Simulation summary

We ran HSE06-D3(BJ)//r2SCAN+rVV10 on the reaction SiH2Cl2(g) → SiHCl2* + H* (dissociative adsorption) at two neighbouring rebonded atoms at a step's foot (bare Si and bare Si) on clean Si(001)-(2×1) with rebonded SB steps (4.73 nm² cell) (remark: not checked against measurements; the steps were kept buckled, though a level form with spins is lower in some methods) and found that its E_ads of the unreacted molecule (negative = bound) is -0.84 eV.
We ran RPBE//r2SCAN+rVV10 on the etch step (*N)SiF3 + H2O(g) → *NH + SiF3(OH)(g) (H2O breaking the last Si-N back bond; once the site has reacted with 2 HF) on a-Si3N4 with coverages of 4.3 nm⁻² for F and 4.3 nm⁻² for NH (at the Si that starts bonded to F at 1.57, F at 1.57, F at 1.58 and N at 1.68 Å, whose 1.68 Å bond breaks, 1.16 nm² cell) (remark: not checked against measurements; one patch of a glass that a learned potential made; one site of one small amorphous model; the reference surface relaxed to a lower form; the surface is metastable, as it has a lower form) and found that its adsorption energy ΔE_ads of the unreacted species (more negative = more strongly bound) is -0.22 eV and its ΔE_r for the most favorable site identified (isolated reactants → isolated products) is -0.39 eV.
When the reaction Si2H6(g) → SiH3* + SiH3* (dissociative adsorption; SiH3 goes to the Ge atom and SiH3 to the Si atom) at the two atoms of one dimer (bare Ge and bare Si) on hydrogen-passivated (2×1) reconstruction of the germanium (001) surface, outside the reaction site (2.56 nm² cell) is calculated with HSE06-D3(BJ)//r2SCAN+rVV10 (remark: not checked against measurements), the E_ads of the unreacted molecule (negative = bound) is -0.70 eV and the overall reaction energy, from the separated reactants to the product is -2.55 eV.
We ran RPBE//r2SCAN+rVV10 on the reaction SiHCl3(g) → SiHCl2* + Cl* (dissociative adsorption) at two neighbouring atoms of a step's edge (bare Si and bare Si) on otherwise H-terminated 4H-SiC(000-1) with bilayer steps (2.62 nm² cell) (remark: not checked against measurements; a structure isn't fully relaxed; its electronic state is in doubt) and found that its E_ads of the unreacted molecule (negative = bound) is 0.16 eV and its overall reaction energy, from the separated reactants to the product is -1.95 eV.
We ran rev-vdW-DF2//r2SCAN+rVV10 on the reaction GaH(g) + NH2* → NH(GaH2)* (insertion in a surface bond) at a surface In atom on H/InN(0001), with the reaction site excluded from the H coverage (H on three top atoms in four, a neighbouring In bears H, 1.30 nm² cell) (remark: not checked against measurements; the surface rearranged as it relaxed) and found that its E_ads of the unreacted molecule (negative = bound) is -2.55 eV and its overall reaction energy, from the separated reactants to the product is -1.37 eV.
When the reaction C3H8(g) → CH(CH3)2* + H* (dissociative adsorption; CH(CH3)2 goes to the Ga atom and H to the N atom) at two bonded surface atoms (bare Ga and bare N) on clean GaN (10-10) (1.32 nm² cell) is calculated with ωB97M-V//r2SCAN+rVV10 (remark: not checked against measurements), the E_ads of the unreacted molecule (negative = bound) is -0.59 eV and the overall reaction energy, from the separated reactants to the product is -1.87 eV.
We ran r2SCAN+rVV10 on the reaction OH* + N2H4 → NHNH2* + H2O (surface group's replacement) on a-InGaZnO4 (6.9 OH/nm²) (1.16 nm² cell) (remark: not checked against measurements; one patch of a glass that a learned potential made) and found that its binding energy of the reactant to the surface (negative if bound) is -1.45 eV, its E_rxn (non-interacting reactants to non-interacting products) is -0.21 eV, its ΔE_rxn from separated reactants to products still adsorbed on the surface is -1.21 eV and its desorption energy of the gas-phase product is 1.00 eV.
When the reaction O-H* + AlMe2Cl → O-AlMeCl* + CH4 (first ligand exchange) on hydroxylated hexagonal La2O3(0001) at a coverage of 10.0 OH per nm² (1.20 nm² cell) is calculated with rev-vdW-DF2//r2SCAN+rVV10 (remark: not checked against measurements), the E_ads of the unreacted molecule (negative = bound) is -2.51 eV, the reaction energy with both reactants and products at infinite separation is -3.45 eV, the reaction energy to the adsorbed product state, referenced to the separated reactants, before desorption is -3.61 eV and the desorption energy of the gaseous product is 0.16 eV.
When the etch step (*O)2SiF2 + HF(g) → (*O)SiF3 + *OH (HF breaking the Si-O back bond, with a neighbouring group of the surface as the proton's relay; once the site has reacted with 1 HF) on amorphous SiO2 terminated with free OH groups at 1.4 per nm² (at the Si that starts bonded to F at 1.58, F at 1.58, O at 1.59 and O at 1.60 Å, whose 1.60 Å bond breaks, 1.45 nm² cell) is calculated with r2SCAN+rVV10 (remark: not checked against measurements; one patch of a glass that a learned potential made; one site of one small amorphous model; the surface is metastable, as it has a lower form), the adsorption energy ΔE_ads of the unreacted species (more negative = more strongly bound) is -0.46 eV.
When the reaction BH3(g) → BH2* + H* (dissociative adsorption; BH2 goes to the Sb atom and H to the Si atom) at the two atoms of one dimer (bare Si and bare Sb) on 2×1 reconstruction of the clean Si(001) surface (2.36 nm² cell) is calculated with rev-vdW-DF2//r2SCAN+rVV10 (remark: not checked against measurements; the adsorbed state is at another site), the E_ads of the unreacted molecule (negative = bound) is -1.99 eV.
When the etch step (*Ge)3GeH + H2O(g) → (*Ge)2GeH(OH) + *GeH (H2O breaking the Ge-Ge back bond) on Ge(111), with one H on each top Ge atom (1.25 nm² cell) is calculated with HSE06-D3(BJ)//r2SCAN+rVV10 with a ωB97M-V cluster correction (remark: not checked against measurements), the adsorption energy ΔE_ads of the unreacted species (more negative = more strongly bound) is -0.11 eV and the energy of the product state with respect to the non-interacting reactants is 0.94 eV.
When the ligand transfer F* + Si(CH3)4 → CH3* + SiF(CH3)3, which hands CH3 to a top Al atom (originally bonded to 2 O and 2 F) on a-Al2O3 with 7.2 F/nm² (1.11 nm² cell) is calculated with r2SCAN+rVV10 (remark: not checked against measurements; one patch of a glass that a learned potential made; the surface is metastable, as it has a lower form), the adsorption energy E_ads prior to reaction, with negative values for exothermic adsorption is -0.52 eV, the reaction energy to the adsorbed products, referenced to the separated reactants, excluding desorption is -0.09 eV and the net reaction energy including product desorption, relative to the separated reactants, for the lowest-energy surface form found is 0.21 eV.